Crystal; Symmetry; Theory; Result
AgBr7; P-1; r²SCAN+rVV10; "electron mass within layers 0.39 m_e; electron density of states mass 1.6 m_e; effective density of conduction states at 300 K 4.9e+19 per cm³; distance to the next conduction band 0.14 eV; hole mass 2.5 m_e; hole mass within layers 2.3 m_e"
Cd(O2)Cl2; C2/m, No. 12; r²SCAN+rVV10; "electron mass within layers 6.9 m_e; electron density of states mass 9.9 m_e; effective density of conduction states at 300 K 7.9e+20 per cm³; distance to the next conduction band of its spin 0.03 eV; hole mass 25 m_e; hole mass within layers 17 m_e"
monoclinic chromium(III) iodide; -; r²SCAN+U+rVV10; "electron mass within layers 3.5 m_e; electron density of states mass 2.6 m_e; effective density of conduction states at 300 K 1e+20 per cm³; distance to the next conduction band of its spin 0.02 eV; distance to the conduction bottom of the other spin 1.60 eV; hole mass 1.4 m_e"
Sn2SeS3; Pmn2_1, No. 31; r²SCAN+rVV10; "electron mass within layers 0.36 m_e; electron density of states mass 0.86 m_e; effective density of conduction states at 300 K 2e+19 per cm³; distance to the next conduction band 0.00 eV; hole mass 0.69 m_e; hole mass within layers 0.51 m_e"
calcium metaborate tetrahydrate; P-1, No. 2; r²SCAN+rVV10; "electron mass within layers 0.55 m_e; electron density of states mass 0.53 m_e; effective density of conduction states at 300 K 9.7e+18 per cm³; distance to the next conduction band 1.43 eV; hole mass 12 m_e; hole mass within layers 14 m_e"
Tl2ZnCl2F2; C2/m, No. 12; r²SCAN+rVV10; "electron mass within layers 0.41 m_e; electron density of states mass 0.70 m_e; effective density of conduction states at 300 K 1.5e+19 per cm³; distance to the next conduction band 0.49 eV; hole mass 1.4 m_e; hole mass within layers 1.3 m_e"
Pb2HgO2BrCl; Cm, No. 8; r2SCAN; "electron mass within layers 0.59 m_e; electron density of states mass 0.98 m_e; effective density of conduction states at 300 K 2.4e+19 per cm³; distance to the next conduction band 1.03 eV; hole mass 1.1 m_e; hole mass within layers 1.1 m_e"
InSb3S6; Cmc2_1, No. 36; r²SCAN+rVV10; "electron mass within layers 0.50 m_e; electron density of states mass 1.5 m_e; effective density of conduction states at 300 K 4.4e+19 per cm³; distance to the next conduction band 0.21 eV; hole mass 3.3 m_e; hole mass within layers 2.9 m_e"
BaSb2O4; C2/m, No. 12; r²SCAN+rVV10; "electron mass within layers 1.1 m_e; electron density of states mass 1.8 m_e; effective density of conduction states at 300 K 5.8e+19 per cm³; distance to the next conduction band 0.37 eV; hole mass 1.6 m_e; hole mass within layers 1.2 m_e"
AgAu2F12; P-1, No. 2; r²SCAN+rVV10; "electron mass within layers 48 m_e; electron density of states mass 19 m_e; effective density of conduction states at 300 K 2.1e+21 per cm³; distance to the next conduction band of its spin 1.39 eV; hole mass 15 m_e; hole mass within layers 15 m_e"
Cd5GeBr12; C2/m, No. 12; r²SCAN+rVV10; "electron mass within layers 0.39 m_e; electron density of states mass 0.41 m_e; effective density of conduction states at 300 K 6.6e+18 per cm³; distance to the next conduction band 0.67 eV; hole mass 3.5 m_e; hole mass within layers 3.2 m_e"
Al(HPO4)(H2PO4)·4H2O; P2_1, No. 4; r²SCAN+rVV10; "electron mass within layers 0.50 m_e; electron density of states mass 0.50 m_e; effective density of conduction states at 300 K 8.8e+18 per cm³; distance to the next conduction band 2.32 eV; hole mass 14 m_e; hole mass within layers 9.6 m_e"
indium(III) chloride; C2/m, No. 12; r²SCAN+rVV10; "electron mass within layers 0.58 m_e; electron density of states mass 0.54 m_e; effective density of conduction states at 300 K 1e+19 per cm³; distance to the next conduction band 0.63 eV; hole mass 3.2 m_e; hole mass within layers 5.0 m_e"
OsBr5Cl; P-1; r²SCAN+rVV10; "electron mass within layers 1.9 m_e; electron density of states mass 4.5 m_e; effective density of conduction states at 300 K 2.4e+20 per cm³; distance to the next conduction band of its spin 0.17 eV; hole mass 0.79 m_e; hole mass within layers 0.53 m_e"
TeSO5; P-1; r²SCAN+rVV10; "electron mass within layers 6.2 m_e; electron density of states mass 6.9 m_e; effective density of conduction states at 300 K 4.5e+20 per cm³; distance to the next conduction band 0.00 eV; hole mass 8.6 m_e; hole mass within layers 7.7 m_e"
GdRhCl6; C2, No. 5; r²SCAN+rVV10; "electron mass within layers 4.5 m_e; electron density of states mass 4.3 m_e; effective density of conduction states at 300 K 2.2e+20 per cm³; distance to the next conduction band of its spin 0.12 eV; distance to the conduction bottom of the other spin 0.02 eV; hole mass 3.0 m_e"